Simulation summary

Within PBEsol, P substituting for Se (next to 2 Mo and 1 W) in a sheet of W2MoS4Se2 (1 in 6) (remark: doubtful) is found to have a work function Φ of 5.84 eV.
the Heusler MnCo₂Si (110) surface (7.9 Å film) was studied in PBEsol, where its work function Φ equals 4.88 eV.
Within PBE, a neutral chlorine vacancy defect (site 1 of 2) in a sheet of Zr₄N₄Cl₃Br (36-atom cell) (remark: doubtful) is found to have a work function Φ of 4.30 eV.
Within PBEsol, the SnGa₄Ba (11-20) surface (P3m1) (4.8 Å film) is found to have a work function Φ of 3.65 eV.
A two-dimensional crystal of WNbS₄ (C2/m) (2 layers) was studied in PBE+D3(BJ), where its work function Φ equals 5.89 eV.
Within PBE, the (001) surface of MgZn (C2/m) (13.8 Å film) is found to have a work function Φ of 3.69 eV.
A (110) film of WSi2 (about 11 Å thick, with Mo for the outermost W) was studied in PBEsol, where its work function Φ equals 4.30 eV.
Within LDA, the (10-10) surface of B6N3AsP2 (P31m) (4.3 Å film) is found to have a work function Φ of 5.42 eV.
Within PBEsol, a (010)-oriented film of In₂Pd (about 7 Å thick ({100} on the underlying tetragonal axes), with Au for the outermost In) is found to have a work function Φ of 4.94 eV.
Within r²SCAN, the Al₃Ni₂Co (10-10) surface (P-3m1) (10.5 Å film) is found to have a work function Φ of 4.46 eV.
Within r²SCAN, the Mn₂SiGe (001) surface (P2₁) (4.6 Å film) is found to have a work function Φ of 4.33 eV.
Within PBE+D3(BJ), a two-dimensional crystal of PtHfSe₃Te (Pm) (2 layers) (remark: doubtful) is found to have a work function Φ of 4.51 eV.